[HSE06] SnGe9Si6 in R3m, neutral Ge vacancy (site 5 of 9), 48-atom cell: calculated E_LUMO − E_HOMO = 0.000 eV
[r2SCAN] TlCuBiCl6 in C2, no. 5, neutral oxygen interstitial defect, supercell of 27 atoms: calculated width of the largest electronic gap close to EF = 2.078 eV, calculated E_LUMO − E_HOMO = 0.931 eV